Calculated properties

compound; space group; functional; result
triclinic C₃₀H₂₄Cl₆N₄O₈Zn₂; P1̄, no. 2; r2SCAN+rVV10; "elastic constant (C44) 8.9 GPa; elastic constant (C55) 5.2 GPa; elastic constant (C66) 15.8 GPa; elastic constant (C14) -1.6 GPa; elastic constant (C15) 0.5 GPa; elastic constant (C16) 10.0 GPa"
tetragonal C₈H₉F₈N₄NiSb; P4/nmm, no. 129; r2SCAN+rVV10; "elastic constant (C11) 65.4 GPa; elastic constant (C12) 54.9 GPa; elastic constant (C13) 19.5 GPa; elastic constant (C33) 73.7 GPa; elastic constant (C44) 2.3 GPa; elastic constant (C66) 38.8 GPa"
tetragonal Pt₂ScCa; P4/mmm, no. 123; r²SCAN; "elastic constant (C11) 141 GPa; elastic constant (C12) 86.5 GPa; elastic constant (C13) 73.8 GPa; elastic constant (C33) 157 GPa; elastic constant (C44) 42.8 GPa; elastic constant (C66) 47.5 GPa"
monoclinic In₂Au₃Ag₄; C2/m, no. 12; r²SCAN; "elastic constant (C44) 43.3 GPa; elastic constant (C55) 23.9 GPa; elastic constant (C66) 34.9 GPa; elastic constant (C15) 4.7 GPa; elastic constant (C25) 7.7 GPa; elastic constant (C35) -10.6 GPa"
monoclinic Cu₅Ge₂S₇; C2, no. 5; r²SCAN; elastic constant (C46) -0.7 GPa
triclinic MgIn₂B₂O₆; P1̄, no. 2; r²SCAN; "elastic constant (C24) -1.9 GPa; elastic constant (C25) -16.5 GPa; elastic constant (C26) -8.9 GPa; elastic constant (C34) -2.8 GPa; elastic constant (C35) -8.6 GPa; elastic constant (C36) -6.8 GPa"
monoclinic C₆H₁₈SSi₂; C2/c, no. 15; r2SCAN+rVV10; elastic constant (C46) -0.5 GPa
orthorhombic Al₅Zn₂Ca; Immm, no. 71; r²SCAN; "elastic constant (C44) 44.2 GPa; elastic constant (C55) 42.3 GPa; elastic constant (C66) 25.9 GPa"
monoclinic Co₂Ca₂Ge₂N; C2/m, no. 12; r²SCAN; "elastic constant (C44) 72.5 GPa; elastic constant (C55) 48.0 GPa; elastic constant (C66) 56.8 GPa; elastic constant (C15) 0.8 GPa; elastic constant (C25) 8.0 GPa; elastic constant (C35) -16.6 GPa"
triclinic MnCa₄N₄; P1̄, no. 2; r²SCAN; "elastic constant (C11) 178 GPa; elastic constant (C12) 71.2 GPa; elastic constant (C13) 51.6 GPa; elastic constant (C22) 175 GPa; elastic constant (C23) 72.9 GPa; elastic constant (C33) 132 GPa"
BaSr3Sn2; Pmc21; r²SCAN; "elastic constant (C44) 15.5 GPa; elastic constant (C55) 22.3 GPa; elastic constant (C66) 15.9 GPa"
monoclinic CrXeF₆; P2₁/c, no. 14; r2SCAN+U+rVV10; "elastic constant (C44) 2.8 GPa; elastic constant (C55) 7.8 GPa; elastic constant (C66) 10.4 GPa; elastic constant (C15) -0.4 GPa; elastic constant (C25) 1.5 GPa; elastic constant (C35) 1.2 GPa"